diamond cubic Si, defect pair of an O interstitial and an O interstitial (O_i–O_i), charge 0, Cs symmetry, local vibrational mode: the highest of 4, an asymmetric Si-O-Si stretch by r²SCAN -> ν_harm 1076 cm⁻¹, harmonic vibrational frequency (64-site supercell, single k-point) 1048 cm⁻¹, harmonic frequency with ¹⁸O replacing ¹⁶O at both O sites of the defect 1027 cm⁻¹
zinc-blende Si0.5Ge0.5, B interstitial (B_i), an ordered alloy, charge +1, C3v symmetry, local vibrational mode: the highest of 3 found about its light atoms by RPBE at r2SCAN's lattice (remark: the structure may be metastable in r2SCAN; further local modes may be missing) -> harmonic vibrational frequency (64-site supercell, single k-point) 662 cm⁻¹
β-Si3N4, defect pair of a P-on-Si substitution and an O interstitial (P_Si–O_i), charge -1, Cs symmetry, local vibrational mode: the highest of 2 found about its light atoms, mainly a stretch of P-O by r²SCAN (remark: may lie within the host's longitudinal optical band) -> ν_harm 1179 cm⁻¹, ¹⁸O-labelled mode wavenumber in the harmonic approximation (label replacing the ¹⁶O of the defect) 1141 cm⁻¹
AlN(10-10), with one NH2 on each top Al and one H on each top N, band of the bend of NH bonded to three Al (the 3rd highest in wavenumber of 3 such; 2 modes per cell) at the reacting site after the step N-H* + HfCl4 → N-HfCl3* + HCl, 0.9 nm² cell by PBEsol (remark: the product may have lower forms) -> intensity-weighted centroid of the harmonic frequencies 912 cm⁻¹
alpha-Al2O3 (space group R-3c, rhombohedral), defect pair of an Al vacancy and a H interstitial (V_Al–H_i), charge -2, C1 symmetry, local vibrational mode: the 2nd highest of 3, a bend or wag of H across its bond to O by r²SCAN -> ν_harm 1071 cm⁻¹, harmonic LVM frequency with one ¹⁶O located 0.99 Å from the defect H replaced by ¹⁸O 1066 cm⁻¹
(3 NH2 + NH3)/GaN(0001) with one adsorbate atop every surface Ga, band of the umbrella of NH3 bonded to Ga (3 modes per cell), simulation cell of 1.0 nm² by r2SCAN+rVV10 (remark: the slab has an unscreened polarization field) -> intensity-weighted centroid of the harmonic frequencies 1270 cm⁻¹, harmonic wavenumber after deuteration (H → D) 960 cm⁻¹
bare molybdenum (110) substrate, band of the C-C stretch of CH3 bonded to C (mixed with the rock of CH3 bonded to C; skeletal bend at S bonded to C and three Mo; one mode per cell) at the reacting site after the step EtSH → SEt* + H* (EtSH dissociates at a bond to H), simulation cell of 1.1 nm² by rev-vdW-DF2 (remark: such values missed their lab check in r2SCAN+rVV10; the product may have lower forms) -> ν̃_harm 1031 cm⁻¹
bixbyite In2O3, defect pair of a Zn-on-In substitution and a H interstitial (Zn_In–H_i), charge 0, C1 symmetry, local vibrational mode: the 3rd highest of 3, a bend or wag of H across its bond to O by r²SCAN -> ν_harm 985 cm⁻¹, harmonic frequency with the defect's H replaced by D 713 cm⁻¹, harmonic LVM frequency with one ¹⁶O located 1.01 Å from the defect H replaced by ¹⁸O 983 cm⁻¹
tetragonal HfSiO4 (space group I4_1/amd, tetragonal), defect pair of a P-on-Si substitution and a Hf vacancy (PSi–VHf), charge -1, C1 symmetry, local vibrational mode: the highest of 2 found about its light atoms, mainly a stretch of O-P by r²SCAN (remark: its lab check passed, but had no case like this; further local modes may be missing; may lie within the host's longitudinal optical band) -> ν_harm 1180 cm⁻¹, harmonic LVM frequency with one ¹⁶O located 1.50 Å from the defect P replaced by ¹⁸O 1157 cm⁻¹
gaseous WOCl2⁻, doublet, anion of: dichlorooxotungsten by ωB97X-D3(BJ) -> harmonic vibrational frequency of mode 1 of 6 (ascending order) 88 cm⁻¹, harmonic vibrational frequency of mode 2 of 6 (ascending order) 134 cm⁻¹, harmonic vibrational frequency of mode 3 of 6 (ascending order) 186 cm⁻¹, harmonic vibrational frequency of mode 4 of 6 (ascending order) 345 cm⁻¹, harmonic vibrational frequency of mode 5 of 6 (ascending order) 359 cm⁻¹, harmonic vibrational frequency of mode 6 of 6 (ascending order) 1041 cm⁻¹
molybdenite (MoS2) (space group P6_3/mmc, hexagonal), defect pair of a N-on-S substitution and a Ta-on-Mo substitution (NS–TaMo), 2H polytype, at the measured lattice, charge 0, Cs symmetry, local vibrational mode: the 2nd highest of 4 by PBEsol -> ν_harm 594 cm⁻¹
Ge(100)-2×1 saturated with one OH and one H per dimer (OH groups aligned on one side of the row), band of the Ge-H stretch of GeH bonded to three Ge (one mode per cell) at the reacting site before the step O-H* + MoO2Cl2 → O-MoO2Cl* + HCl, simulation cell of 1.3 nm² by PBEsol -> ν̃_harm 2008 cm⁻¹
α-cristobalite SiO2(101) with a single-silanol density of 4.9 nm⁻², loss peak (mostly the O-H stretch of OH bonded to Hf; the higher in wavenumber of 2 such) in the infrared difference spectrum (after less before, reacting groups only, field normal to the surface, 20 cm-1 line width) of the step Hf-O-H* + ZrCl4 → Hf-O-ZrCl3* + HCl (earlier: HfCl4 binds at O-H and loses Cl as HCl, then H2O replaces the grafted group's Cl with OH, releasing HCl (three times)), simulation cell of 1.6 nm² by r2SCAN+rVV10 (remark: such values missed their lab check in r2SCAN+rVV10; the product may have lower forms) -> ν̃_harm 3928 cm⁻¹
gaseous TaOF2⁺, singlet, cation of: difluorooxotantalum by ωB97X-D3(BJ) -> harmonic vibrational frequency of mode 1 of 6 (ascending order) 162 cm⁻¹, harmonic vibrational frequency of mode 2 of 6 (ascending order) 242 cm⁻¹, harmonic vibrational frequency of mode 3 of 6 (ascending order) 287 cm⁻¹, harmonic vibrational frequency of mode 4 of 6 (ascending order) 760 cm⁻¹, harmonic vibrational frequency of mode 5 of 6 (ascending order) 772 cm⁻¹, harmonic vibrational frequency of mode 6 of 6 (ascending order) 1114 cm⁻¹
Ru(0001), with a full layer of H in fcc hollows, band of the in-plane vibration of H bonded to three Ru (the lower in wavenumber of 2 such; 26 modes per cell), simulation cell of 1.0 nm² by r2SCAN+rVV10 (remark: such values missed their lab check in r2SCAN+rVV10) -> intensity-weighted centroid of the harmonic frequencies 892 cm⁻¹, harmonic wavenumber after deuteration (H → D) 631 cm⁻¹
hydroxylated m-HfO2(-111) (per nm²: 2.3 terminal OH, 2.3 μ-OH, 2.3 H2O), band of the Hf-O stretch of OH bonded to Hf (3 modes per cell), simulation cell of 1.3 nm² by r2SCAN+rVV10 (remark: such values missed their lab check in r2SCAN+rVV10; less sure, as it couples to atoms that were held) -> intensity-weighted centroid of the harmonic frequencies 488 cm⁻¹, harmonic wavenumber after deuteration (H → D) 462 cm⁻¹
sinoite (Si2N2O), defect pair of a N-on-O antisite and an O vacancy (NO–VO), charge -1, Cs symmetry, local vibrational mode: the highest of 2, an asymmetric Si-N-Si stretch by HSE06 at r2SCAN's lattice (remark: its lab check passed, but had no case like this; the structure may be metastable in r2SCAN) -> ν_harm 1311 cm⁻¹
monoclinic ZrO2 (space group P21/c), C on O's site next to Mg on Zr's site, charge +2, at a 3-fold site of O, C1 symmetry, local vibrational mode: the 2nd highest of 3, mainly a stretch of O-C by RPBE at r2SCAN's lattice (remark: its lab check passed, but had no case like this) -> ν_harm 1068 cm⁻¹
bare Cu(111), band of the skeletal bend at CH bonded to two C (mixed with the skeletal bend at CH bonded to two C and Cu; the 4th highest in wavenumber of 5 such; one mode per cell) at the reacting site after the step aniline → NHPh* + H* (aniline dissociates at a bond to H), 0.9 nm² cell by PBEsol (remark: such values missed their lab check in r2SCAN+rVV10; the product may have lower forms) -> ν̃_harm 599 cm⁻¹
OH-terminated amorphous InGaZnO4 (6.9 OH nm⁻²), band of the O-H stretch of hydrogen-bonded OH bonded to Ga and In (one mode per cell), simulation cell of 1.2 nm² by r2SCAN+rVV10 (remark: such values missed their lab check in r2SCAN+rVV10; one small patch, and a learned potential made the glass) -> ν̃_harm 3367 cm⁻¹, harmonic wavenumber after deuteration (H → D) 2456 cm⁻¹
4H-SiC, defect pair of a Be-on-Si substitution and a H interstitial (Be_Si–H_i), 4H polytype, charge -1, nearly C3v symmetry, local vibrational mode: the 3rd highest of 4, in a phonon gap by r²SCAN (remark: its lab check passed, but had no case like this) -> ν_harm 680 cm⁻¹, harmonic frequency with the defect's H replaced by D 669 cm⁻¹, ω_harm (one ¹²C → ¹³C, 1.07 Å from defect H) 668 cm⁻¹
HfZrO4 (space group Pc), interstitial N, polar orthorhombic phase, Hf and Zr in alternate (001) planes, charge -1, at a 3-fold site of O, C1 symmetry, local vibrational mode: the only one, mainly a stretch of O-N by HSE06 at r2SCAN's lattice (remark: its lab check passed, but had no case like this) -> ν_harm 982 cm⁻¹
3C-GaP, defect pair of a Ga vacancy and a H interstitial (V_Ga–H_i), charge 0, C3v symmetry, local vibrational mode: the highest of 2, mainly a stretch of P-H by PBEsol at r2SCAN's lattice -> harmonic vibrational frequency (64-site supercell, single k-point) 2184 cm⁻¹
gaseous FCN⁻, doublet, anion of: cyanogen fluoride by ωB97X-D3(BJ) -> harmonic vibrational frequency of mode 1 of 3 (ascending order) 257 cm⁻¹, harmonic vibrational frequency of mode 2 of 3 (ascending order) 554 cm⁻¹, harmonic vibrational frequency of mode 3 of 3 (ascending order) 1935 cm⁻¹
gaseous SnS2⁺, doublet, cation of: tin disulfide by ωB97X-D3(BJ) -> harmonic vibrational frequency of mode 1 of 4 (ascending order) 88 cm⁻¹, harmonic vibrational frequency of mode 2 of 4 (ascending order) 95 cm⁻¹, harmonic vibrational frequency of mode 3 of 4 (ascending order) 384 cm⁻¹, harmonic vibrational frequency of mode 4 of 4 (ascending order) 554 cm⁻¹
gaseous BBr2⁺, singlet, cation of: boron dibromide by ωB97X-D3(BJ) -> harmonic vibrational frequency of mode 1 of 4 (ascending order) 283 cm⁻¹, harmonic vibrational frequency of mode 2 of 4 (ascending order) 285 cm⁻¹, harmonic vibrational frequency of mode 3 of 4 (ascending order) 340 cm⁻¹, harmonic vibrational frequency of mode 4 of 4 (ascending order) 1290 cm⁻¹
rutile GeO2 (space group P42/mnm), Ga on Ge's site next to interstitial H, charge 0, C1 symmetry, local vibrational mode: the 3rd highest of 3, a bend or wag of H across its bond to O by PBEsol at r2SCAN's lattice (remark: may lie within the host's longitudinal optical band) -> ν_harm 869 cm⁻¹
gaseous RhCl2⁺, quintet, cation of: rhodium dichloride by ωB97X-D3(BJ) (remark: a ground state's spin is unsure) -> harmonic vibrational frequency of mode 1 of 3 (ascending order) 56 cm⁻¹, harmonic vibrational frequency of mode 2 of 3 (ascending order) 421 cm⁻¹, harmonic vibrational frequency of mode 3 of 3 (ascending order) 484 cm⁻¹
2H-WSe2 (space group P63/mmc), vacancy of Se next to interstitial H, 2H polytype, at the measured lattice, charge +1, C3v symmetry, local vibrational mode: the highest of 2 by PBEsol -> ν_harm 1004 cm⁻¹